- m-ZrO2, As_{Zr} center, charge -1, no free-carrier scattering, 1e20 defects/cm³, averaged over directions: PBEsol (partly with r2SCAN force constants) + T-matrix and Boltzmann transport (remark: the same calculation in r2SCAN missed its lab check on dopants that give free carriers; the defect's scattering is probably a little low; the host's anharmonic force constants fit less well than usual) κ_lat(200 K) 15.2 W m-1 K-1, κ_lat(400 K) 7.43 W m-1 K-1, κ_lat(600 K) 5.18 W m-1 K-1
- YRh2Si2 (I4/mmm, no. 139): RPBE (remark: not checked against measurements) (ħω_p,a)² 12.6 eV², ħ²ω_p² (Drude, E ∥ c) 25.6 eV²
- free-standing SnO2(100) thin film (rutile, P42/mnm, 6 cation layers), at +2% biaxial strain, bare: r2SCAN+rVV10 (remark: not checked against measurements) average bond length in cation layer 1 from the surface (averaged over both surfaces) 2.058 Å, average bond length in cation layer 2 from the surface (averaged over both surfaces) 2.072 Å, average bond length in cation layer 3 from the surface (averaged over both surfaces) 2.074 Å
- gaseous Ca(allyl)2⁻, doublet, anion of: bis(allyl)calcium: ωB97X-D3(BJ) Hirshfeld charge of the calcium atom 0.01 e, Hirshfeld charge on each allyl ligand -0.51 e, unpaired spin population on calcium from Hirshfeld analysis 0.87, Hirshfeld spin population on each allyl ligand 0.07